DFT results

dissociative attachment process e + CuH2 → H⁻ + CuH in the gas phase; ωB97M-V//ωB97X-D3(BJ) (remark: not checked against measurements); thermochemical threshold Eth(0 K) 0.55 eV
gas-phase ion-pair formation e⁻ + SnH(vinyl) → SnH⁺ + C2H3⁻ + e⁻; B2GP-PLYP-D3(BJ)//ωB97X-D3(BJ) (remark: not checked against measurements); thermochemical threshold Eth(0 K) 9.43 eV